First-principles data

[DFT-HSE06] trigonal ordered Cd0.125Zn0.875O in P3m1, +2% (11-20) biaxial strain: lattice constant a = 3.324 angstrom, cell length c = 21.83 angstrom, calculated density = 5.667 g/cm3, mean nearest-neighbour (NN) spacing = 2.008 angstrom, minimum first-shell distance around Zn = 1.987 angstrom, maximum first-shell Zn–neighbour separation r_max = 2.016 angstrom
[DFT-HSE06] orthorhombic ordered Ta0.25Nb0.75O2F in Pmm2: lattice constant a = 5.612 angstrom, b-axis lattice constant = 7.619 angstrom, cell length c = 5.632 angstrom, calculated density = 4.576 g/cm3, mean nearest-neighbour (NN) spacing = 1.931 angstrom
[DFT-r2SCAN] rhombohedral NiCr2SnO6 in R3, +0.75% (11-20) biaxial strain: lattice constant a = 5.134 angstrom, cell length c = 13.86 angstrom, calculated density = 5.985 g/cm3, mean nearest-neighbour (NN) spacing = 1.990 angstrom, minimum first-shell distance around Sn = 2.028 angstrom, maximum first-shell Sn–neighbour separation r_max = 2.143 angstrom
[DFT-r2SCAN] tetragonal Ba4Zn6TlCdSn8 in I-42m (remark: doubtful: the k-mesh, or the interpolation on it, may be too coarse): lattice constant a = 6.877 angstrom, cell length c = 22.75 angstrom
[DFT-r2SCAN] hexagonal Mg3RuPd2Sn3 in P-62m: lattice constant a = 7.569 angstrom, cell length c = 3.366 angstrom, calculated density = 7.388 g/cm3, mean nearest-neighbour (NN) spacing = 2.777 angstrom
[rVV10] trigonal ordered TaSnS3.5Se0.5 in P3m1, under 1 GPa pressure: lattice constant a = 3.579 angstrom, cell length c = 23.36 angstrom, calculated density = 5.785 g/cm3, mean nearest-neighbour (NN) spacing = 2.561 angstrom
[DFT-PBEsol] tetragonal Gd2MoO6 in I-42m, under 8 GPa pressure: lattice constant a = 4.008 angstrom, cell length c = 15.37 angstrom, calculated density = 6.811 g/cm3, mean nearest-neighbour (NN) spacing = 1.978 angstrom, minimum first-shell distance around Mo = 1.757 angstrom, maximum first-shell Mo–neighbour separation r_max = 1.757 angstrom
[DFT-PBEsol] tetragonal Pt5Ni3 in P4/mmm, FM: lattice constant a = 2.709 angstrom, cell length c = 14.59 angstrom, calculated density = 17.86 g/cm3, mean nearest-neighbour (NN) spacing = 2.591 angstrom